Simulation summary

r2SCAN+rVV10 run on monoclinic Ge3Si2Sn [Cc], +1.5% isotropic strain within the (001) plane finished: electron effective mass = 0.13 electron masses